VCoGe (space group F-43m) was studied in LDA (VWN), where its mean electron effective mass equals 0.37 m_e.
Within GGA-PBEsol, tetragonal BaGaAlS4 (space group P4/nbm) is found to have a mean electron effective mass of 0.38 m_e.
Na3InP2O8 (space group C2/m) was studied in r2SCAN+D3(BJ)-ATM, where its mean electron effective mass equals 0.52 m_e.
tetragonal SbAsO4 (space group I41md) was studied in HISS, where its mean electron effective mass equals 0.57 m_e.
orthorhombic HgCd3S2Se2 (space group Pmm2) was studied in HLE17, where its mean electron effective mass equals 0.14 m_e.
orthorhombic RbBa2TaO5 (space group Immm) was studied in r2SCAN+D3(BJ), where its mean electron effective mass equals 1.28 m_e.
Rb2NaInBr4 (space group P2/m) was studied in rev-vdW-DF2, where its mean electron effective mass equals 0.59 m_e.
Within rSCAN, orthorhombic La2CdPbO4Br2 (space group Amm2) is found to have a mean electron effective mass of 0.97 m_e.
In2Ga2Se3S (space group Pm) was studied in GGA-PBEsol (remark: doubtful: the gap is so narrow that the bands may be inverted), where its mean electron effective mass equals 0.32 m_e.
Na3ClF2 (space group P-3m1) was studied in SOGGA11, where its mean electron effective mass equals 0.64 m_e.
Within HSE06+D3(BJ), rhombohedral SrCdAsI (space group R-3m) is found to have a mean electron effective mass of 0.17 m_e.
Within r²SCAN, orthorhombic SrCaMgPSb (space group Cmc21) is found to have a mean electron effective mass of 0.34 m_e.
Within r²SCAN, hexagonal BaPdO3 (space group P63mc) is found to have a mean electron effective mass of 1.47 m_e.
rhombohedral CdBeZn2S4 (space group R3m) was studied in GGA-PBEsol, where its mean electron effective mass equals 0.19 m_e.
Hg2Cd4SeTe5 (space group P3m1) was studied in r²SCAN, where its mean electron effective mass equals 0.04 m_e.
cubic LiLuRuH6 (space group F-43m) was studied in HLE16, where its mean electron effective mass equals 0.65 m_e.
cubic Cs3SO4F (space group P-43m) was studied in r²SCAN, where its mean electron effective mass equals 0.47 m_e.
Within HLE16, orthorhombic Mg5CdHfO8 (space group Immm) is found to have a mean electron effective mass of 0.42 m_e.
Within vdW-DF2, rhombohedral KAlC2O6 (space group R-3) is found to have a mean electron effective mass of 1.21 m_e.
Within r²SCAN, Sr2Ca2SiGeO8 (space group C2) is found to have a mean electron effective mass of 0.44 m_e.
tetragonal Li2AcBSe4 (space group I-42m) was studied in AK13, where its mean electron effective mass equals 0.50 m_e.
Within r2SCAN+D4, orthorhombic CaLuNO (space group Pmma) is found to have a mean electron effective mass of 0.36 m_e.
monoclinic Rb2ThPbSeS3 (space group Pm) was studied in HSE, where its mean electron effective mass equals 0.72 m_e.
Within HSE, tetragonal Cu2ScGaS4 (space group I-4) is found to have a mean electron effective mass of 0.75 m_e.
HgIn4As4S (space group R3m) was studied in HISS, where its mean electron effective mass equals 0.05 m_e.
rhombohedral CSbO3 (space group R-3m) was studied in rVV10, where its mean electron effective mass equals 0.38 m_e.
tetragonal K2NaVO8 (space group I-42m) was studied in GGA-PBEsol, where its mean electron effective mass equals 3.82 m_e.
Within r²SCAN, cubic Be4IrIn (space group F-43m) (remark: doubtful: the gap is so narrow that the bands may be inverted) is found to have a mean electron effective mass of 2.46 m_e.
Within GGA-PBEsol, ScInN2 (space group R-3m) is found to have a mean electron effective mass of 0.41 m_e.
Within rev-vdW-DF2, trigonal Mg2In2Se3Te2 (space group P-3m1) is found to have a mean electron effective mass of 0.27 m_e.
Within LDA, monoclinic ordered In0.5Al0.5Te (space group C2/m) is found to have a mean electron effective mass of 0.33 m_e.
K2CrOCl5 (space group Cm) was studied in r²SCAN (remark: doubtful), where its mean electron effective mass equals 8.32 m_e.